First-principles data

formula; space group; system; theory; remark; result
Re3N; P-6m2, hexagonal; -; TASK; not checked against measurements; "ρλ along the a axis at constant λ 10.4 ×10⁻¹⁶ Ω m²; ρ₀λ product along c (constant mean free path approximation) 6.25 ×10⁻¹⁶ Ω m²; direction-averaged ρ₀λ product (constant mean free path approximation) 8.53 ×10⁻¹⁶ Ω m²"
NaMo6Se8; R-3; r2SCAN structure; r2SCAN+SOC; -; "ρλ along the a axis at constant λ 42.9 ×10⁻¹⁶ Ω m²; ρ₀λ product along c (constant mean free path approximation) 69.1 ×10⁻¹⁶ Ω m²; ρλ product (constant mean free path, from the direction-averaged conductivity) 49.1 ×10⁻¹⁶ Ω m²"